Computed values

compound  case  theory  remark  ε(+1/0) − E_VBM (orthorhombic Hf0.5Zr0.5O2) [eV]  ε(0/-1) − E_VBM (orthorhombic Hf0.5Zr0.5O2) [eV]
H interstitial near the o-Hf0.5Zr0.5O2(100)/a-SiO2 interface  0.9 Å into the amorphous SiO2 from interface 1, bonded to 1 O at charge +1, bonded to 1 Si at charge -1  TASK  one site in one model; a metastable level in HSE06; the H stays a proton, with its electrons on the stack's own atoms; the same calculation in HSE06 missed its lab check  5.18  1.55